Sr3AsSb (#59), Te replacing As, 1 out of 6
functional: PET-OMat-S (machine-learned potential)
substitution energy E_sub: -0.54 eV

K2Li2SSe (#99), As replacing S, 1 out of 4
functional: SevenNet-0 (machine-learned potential)
substitution energy E_sub: 2.27 eV

Fr2PtCl6 (#225), Se replacing Cl, 1 out of 24
functional: BEEF-vdW
remark: doubtful: it includes the strain energy of another functional's geometry
substitution energy E_sub: 2.17 eV

KCdCO3F (#188), Ba replacing K, 1 out of 6
functional: r2SCAN
substitution energy E_sub: -0.90 eV

monoclinic Sr2SiO4, Rh replacing Sr (17-fold site), 1 out of 8
functional: optB86b-vdW
remark: doubtful: it includes the strain energy of another functional's geometry
substitution energy E_sub: 8.53 eV

VW2 (#139), Ti replacing vanadium, 1 out of 9
functional: BEEF-vdW
substitution energy E_sub: 0.26 eV

MgY2Pd3Al4 (#115), Cu replacing Pd (8-fold site), 1 out of 12
functional: r2SCAN
substitution energy E_sub: 1.47 eV

HfTiAsP (#187), Zr replacing Hf, 1 out of 8
functional: PBEsol
substitution energy E_sub: -0.28 eV

Cd3Hg2Te5 (#8), S replacing Te (next to 4 Cd), 1 out of 15
functional: PET-MAD-S 1.6+D3(BJ) (machine-learned potential)
substitution energy E_sub: -0.42 eV

elpasolite Rb2NaAlF6 (Fm-3m), V substituting for Al, 1 in 4
functional: BLYP
remark: doubtful: it includes the strain energy of another functional's geometry
substitution energy E_sub: 2.47 eV

Ruddlesden-Popper Ba2ZrO4 (I4/mmm), Si substituting for O (next to 1 Zr), 1 in 20
functional: HSE06
remark: doubtful: it includes the strain energy of another functional's geometry
substitution energy E_sub: 8.77 eV

MgY6Ru5 (C2/m), Pd substituting for Ru (site 3 of 3), 1 in 10
functional: PBEsol
substitution energy E_sub: -1.44 eV

MgBeSi2P4 (#82), Cd replacing Mg, 1 out of 4
functional: r2SCAN
substitution energy E_sub: 0.94 eV

BaTiO3 (#20), Sb replacing Ti (site 2 of 2), 1 out of 6
functional: MACE-MPA-0 (machine-learned potential)
substitution energy E_sub: 5.44 eV

chalcopyrite AgInS2, Hg replacing In, 1 out of 10
functional: r2SCAN
substitution energy E_sub: 2.24 eV

quartz (SiO2) (#154), Cd replacing Si, 1 out of 18
functional: BEEF-vdW
substitution energy E_sub: 10.54 eV

α-Zn3P2, Se replacing Zn (site 3 of 3), 1 out of 24
functional: PET-MAD-S 1.6 (machine-learned potential)
substitution energy E_sub: 1.78 eV

Pt5Pd7 (Cm), Cu substituting for Pd (site 4 of 7), 1 in 21
functional: r2SCAN
substitution energy E_sub: -0.32 eV

ZrTi3N4 (#47), Bi replacing Ti (site 1 of 2), 1 out of 12
functional: PBEsol
substitution energy E_sub: 7.96 eV

stannite-type Cu2ZnGeSe4, Ga replacing Cu, 1 out of 8
functional: LDA
remark: doubtful: it includes the strain energy of another functional's geometry
substitution energy E_sub: 0.56 eV

InGa2Al2P5 (#119), Sn replacing Ga, 1 out of 6
functional: TM
remark: doubtful: it includes the strain energy of another functional's geometry
substitution energy E_sub: 1.62 eV

IrGe4 (#152), As replacing Ge (site 2 of 3), 1 out of 24
functional: r2SCAN
substitution energy E_sub: -0.21 eV

V3W (#123), Mo replacing W, 1 out of 8
functional: r2SCAN
substitution energy E_sub: -0.11 eV

alpha-ThSi2-type LaGe2 (#141), Si replacing Ge, 1 out of 20
functional: PET-OMat-S (machine-learned potential)
substitution energy E_sub: 0.13 eV